bare TiN(100) surface, reaction Ru(cymene)(chd) → Ru(cymene)* + chd* (Ru(cymene)(chd) = (1,3-cyclohexadiene)(p-cymene)ruthenium) at a full inhibitor layer of acetylacetone (enol) (bound by Hacac → C5H7O2* + ½ H2; 3.4 per nm²), less one molecule per cell,, 10 Pa gas pressure, 1.78 nm² cell; transition-state theory on rev-vdW-DF2//r2SCAN+rVV10 (remark: not checked against measurements; from a constrained structure, not a true saddle; its electronic state is in doubt; the final products' energy is unknown; with estimated vibrations); log10 of the net rate per site in s⁻¹, ignoring competing reactions (150 °C) -58.1; log10 of the net rate per site in s⁻¹, ignoring competing reactions (250 °C) -47.5; log10 of the net rate per site in s⁻¹, ignoring competing reactions (350 °C) -40.2